DFT results

ScAlB2N4 (space group Pm) was studied in r2SCAN (remark: doubtful: the cell and its end members may not have kept one structure), where its enthalpy of mixing ΔH<sub>mix</sub> from the Pmc21 end members AlBN<sub>2</sub> and ScBN<sub>2</sub> equals 67.69 meV/atom.